First-principles data

With r2SCAN, we obtain for CsRbBa2Br6 (space group Immm) an energy of formation of -2.28 eV/atom. With r2SCAN+U, we obtain for Li2Fe2MoO5 (space group P-1) an energy of formation of -1.87 eV/atom.